Task: estimate the MACE-MPA-0+D3(BJ) (machine-learned potential) result for In2AlBAs4 (Amm2) ((001) biaxial strain, ε = +1.5%).
Answer: lowest zone-centre optic mode frequency (negative when imaginary) 51.28 cm⁻¹